Calculated properties

Formula & System & Method & Remark & lg of the rate of uptake on Si$_3$N$_4$ divided by the rate of uptake on SiO$_2$, T = 250 °C \\
\hline
amorphous Si$_3$N$_4$ surface with 4.3 NH$_2$ and 4.3 NH groups per nm², as against an amorphous SiO$_2$ surface with 4.1 OH groups per nm² & initial uptake of MoCl5 after the inhibitor bis(dimethylamino)dimethylsilane (100 Pa; a layer with a one-molecule gap in each cell wherever it stays), precursor partial pressure 10 Pa & transition-state theory on HSE06-D3(BJ)//r2SCAN+rVV10 (no better than guessing on published processes) & r2SCAN+rVV10 missed its lab check on sticking probabilities; first steps on ideal surfaces, not a film's selectivity; one patch of a glass that a learned potential made; the slab has a lower form; this approach missed its lab check on selectivity & 5.3 \\